DFT results

r²SCAN with spin-orbit coupling, self-consistent gives gadolinium ditelluride (No. 129) a magnetic anisotropy constant K (r²SCAN, self-consistent) of 0.43 MJ/m³ and a self-consistent r2SCAN magnetic anisotropy energy per magnetic atom of 0.241 meV.
r²SCAN with spin-orbit coupling, self-consistent predicts that MnNi2 (Cmmm) has a magnetic anisotropy constant K (r²SCAN, self-consistent) of 0.233 MJ/m³ and a self-consistent r2SCAN magnetic anisotropy energy per magnetic atom of 0.017 meV.
r²SCAN with spin-orbit coupling, self-consistent gives GaMnFe2 (No. 139) a magnetic anisotropy constant K (r²SCAN, self-consistent) of 0.47 MJ/m³ and a self-consistent r2SCAN magnetic anisotropy energy per magnetic atom of 0.052 meV.